First-principles data

crystal; system; functional; remark; strain energy relative to the stress-free cell [meV per formula unit]; mean in-plane stress (positive if tensile) [GPa]
PbTiO3 perovskite; (111) film, 0% epitaxial strain, Cm phase; r2SCAN+rVV10; not checked against measurements; 31.1; 2.3